gaseous ReOCl3, name: trichlorooxorhenium by PBE0-D3(BJ)//ωB97X-D3(BJ) (remark: the singlet is spin-contaminated, so the true gap is probably about twice this) => triplet-to-singlet electronic energy change 0.25 eV
gaseous Zr(MeCp)Me, name: methyl(methylcyclopentadienyl)zirconium by B2GP-PLYP-D3(BJ)//ωB97X-D3(BJ) (remark: the singlet is spin-contaminated, so the true gap is probably about twice this) => triplet-to-singlet electronic energy change 0.13 eV
gaseous Ta(OMe)2⁺, triplet, cation of: dimethoxotantalum by B2GP-PLYP-D3(BJ)//ωB97X-D3(BJ) (remark: the singlet is spin-contaminated, so the true gap may differ much; a ground state's spin is unsure) => triplet-to-singlet electronic energy change 0.01 eV
gaseous ZrH3⁻, triplet, anion of: zirconium trihydride by r²SCAN-D4//ωB97X-D3(BJ) (remark: the singlet is spin-contaminated, so the true gap may differ much; a ground state's spin is unsure) => triplet-to-singlet electronic energy change 0.04 eV
gaseous RhF5, name: rhodium pentafluoride by PBE0-D3(BJ)//ωB97X-D3(BJ) (remark: the singlet is spin-contaminated, so the true gap is probably about twice this) => triplet-to-singlet electronic energy change 0.25 eV
gaseous WCl(OH), name: chloro(hydroxo)tungsten by PBE0-D3(BJ)//ωB97X-D3(BJ) (remark: the singlet is spin-contaminated, so the true gap is probably about twice this; a ground state's spin is unsure) => triplet-to-singlet electronic energy change 0.24 eV
gaseous Os(OH)3⁺, triplet, cation of: trihydroxoosmium by B2GP-PLYP-D3(BJ)//ωB97X-D3(BJ) (remark: the singlet is spin-contaminated, so the true gap is probably about twice this) => triplet-to-singlet electronic energy change 0.39 eV
gaseous PtCl2, name: platinum dichloride by ωB97M-V//ωB97X-D3(BJ) (remark: the singlet is spin-contaminated, so the true gap is probably about twice this) => triplet-to-singlet electronic energy change 0.28 eV
gaseous NiCp⁺, triplet, cation of: (cyclopentadienyl)nickel by PBE0-D3(BJ)//ωB97X-D3(BJ) (remark: the singlet is spin-contaminated, so the true gap is probably about twice this) => triplet-to-singlet electronic energy change 0.36 eV
gaseous RhCp(thf), name: (cyclopentadienyl)(tetrahydrofuran)rhodium by ωB97M-V//ωB97X-D3(BJ) (remark: the singlet is spin-contaminated, so the true gap is probably about twice this) => triplet-to-singlet electronic energy change 0.24 eV
gaseous Ir(NMe2)2⁺, triplet, cation of: bis(dimethylamido)iridium by r²SCAN-D4//ωB97X-D3(BJ) (remark: the singlet is spin-contaminated, so the true gap is probably about twice this; a ground state's spin is unsure) => triplet-to-singlet electronic energy change 0.09 eV
gaseous RhCp(SMe2), name: (cyclopentadienyl)(dimethyl sulfide)rhodium by ωB97M-V//ωB97X-D3(BJ) (remark: a ground state's spin is unsure) => triplet-to-singlet electronic energy change 0.09 eV
gaseous TiMeF, name: fluoro(methyl)titanium by PBE0-D3(BJ)//ωB97X-D3(BJ) (remark: the singlet is spin-contaminated, so the true gap is probably about twice this) => triplet-to-singlet electronic energy change 0.39 eV
gaseous TaH2Cl2⁻, triplet, anion of: dichlorodihydridotantalum by B2GP-PLYP-D3(BJ)//ωB97X-D3(BJ) (remark: the singlet is spin-contaminated, so the true gap is probably about twice this) => triplet-to-singlet electronic energy change 0.27 eV
gaseous MoCl(CO)2⁻, triplet, anion of: dicarbonylchloromolybdenum by B2GP-PLYP-D3(BJ)//ωB97X-D3(BJ) (remark: the singlet is spin-contaminated, so the true gap may differ much) => triplet-to-singlet electronic energy change 0.13 eV
gaseous MoCl2(OH)⁺, triplet, cation of: dichloro(hydroxo)molybdenum by ωB97M-V//ωB97X-D3(BJ) (remark: the singlet is spin-contaminated, so the true gap is probably about twice this) => triplet-to-singlet electronic energy change 0.24 eV